First-principles data

## β-Si3N4(0001) surface with 6.0 NH2/nm² and 6.0 NH/nm², reaction Ta-N-H* + TaCl5 → Ta-N-TaCl4* + HCl (next cycle's ligand exchange; following N-H* + TaCl5 → N-TaCl4* + HCl and then N-TaCl4* + NH3 → N-TaCl3(NH2)* + HCl and then N-TaCl3(NH2)* + NH3 → N-TaCl2(NH2)2* + HCl and then N-TaCl2(NH2)2* + NH3 → N-TaCl(NH2)3* + HCl and then N-TaCl(NH2)3* + NH3 → N-Ta(NH2)4* + HCl; the grafted Ta is bonded to one NH of the surface), lateral cell size 1.50 nm²
transition-state theory on RPBE//r2SCAN+rVV10 results
remark: r2SCAN+rVV10 missed its lab check on barriers; a lower path may exist; the saddle may be that of another motion
log10 of the rate constant (s⁻¹) for reaction from the adsorbed state at 100 °C: 4.9
log10 of the rate constant (s⁻¹) for reaction from the adsorbed state at 200 °C: 6.8
log10 of the rate constant (s⁻¹) for reaction from the adsorbed state at 300 °C: 7.9
log10 of the rate constant (s⁻¹) for reaction from the adsorbed state at 400 °C: 8.8

## zinc-blende GaAs in F-43m, N on As's site next to interstitial H, charge 0, spin 1/2, about C3v symmetry
HSE results
combined contribution of all arsenic atoms to the net spin magnetisation: 0.26 electrons
combined contribution of all gallium atoms to the net spin magnetisation: 0.47 electrons
combined contribution of all hydrogen atoms to the net spin magnetisation: 0.20 electrons
combined contribution of all nitrogen atoms to the net spin magnetisation: 0.07 electrons

## Ti_i in a-SiN:H ([H] = 20 at.%), total cell charge 0, mean over cells of the lowest-energy site
r²SCAN results
remark: the glass is a bond-switching model
atoms-in-molecules (AIM) charge on Ti: 1.62 e
total magnetisation: 1.5 Bohr magnetons

## Zn on Al's site near the interface of amorphous Al2O3 on amorphous In3GaZn2O8, 1.3 Å into the amorphous Al2O3 from interface 1, at a site bonded to 4 O
TASK results
remark: one site in one model; one charge is only metastable; the glass itself may hold the carrier; includes a wider rearrangement of the stack; involves a charge at which the stack's own anions bond to each other; the same calculation in HSE06 missed its lab check
thermodynamic charge-state transition energy (+1/0) measured from the valence band top of amorphous In3GaZn2O8: -0.33 eV
thermodynamic charge-state transition energy (+1/-1) measured from the valence band top of amorphous In3GaZn2O8: -0.10 eV